| Formula | Space group | Functional | Result |
|---|---|---|---|
| WMnBaO₆ | P312 | G0W0+BSE | lowest direct exciton binding energy 1.427 eV; lowest bright exciton energy 2.352 eV |
| AgF₂H | P6₃/mmc | QSGW+BSE | lowest direct exciton binding energy 1.732 eV; BSE refractive index at 589 nm 1.441 |